| compound | case | functional | remark | result |
|---|---|---|---|---|
| OH-terminated amorphous HfO2 (6.7 OH nm⁻²) | reaction O-H* + HfCl4 → O-HfCl3* + HCl at a full inhibitor layer of phenylphosphonic acid (bound by PhPO3H2 + OH* → PC6H5O3* + H* + H2O; 3.3 per nm²), 1.19 nm² cell, gas at 10 Pa | transition-state theory on ωB97M-V//r2SCAN+rVV10 | not checked against measurements; an unconfirmed saddle; one patch of a glass that a learned potential made; with estimated vibrations | Arrhenius parameter E_a for the rate constant from the adsorbed state at 250 °C 1.20 eV; log10(k/s⁻¹) from the adsorbed state at 250 °C 1.6; common logarithm of the rate coefficient for the reverse process (per second) at 250 °C 4.3; decadic logarithm of the reaction probability per incident molecule at 250 °C -3.8 |
| clean (111) facet of Cu | reaction HfCl4 → HfCl3* + Cl* at a full inhibitor layer of 1,3-diisopropylimidazol-2-ylidene (bound by IiPr → IiPr*; 1.3 per nm²), less one molecule per cell,, 1.48 nm² cell, gas at 10 Pa | transition-state theory on rev-vdW-DF2//r2SCAN+rVV10 | not checked against measurements; with estimated vibrations | Arrhenius parameter E_a for the rate constant from the adsorbed state at 250 °C 0.23 eV; log10(k/s⁻¹) from the adsorbed state at 250 °C 10.9; common logarithm of the rate coefficient for the reverse process (per second) at 250 °C 11.4; lg(r_f / s⁻¹) per site, reverse reaction excluded, T = 250 °C 4.1 |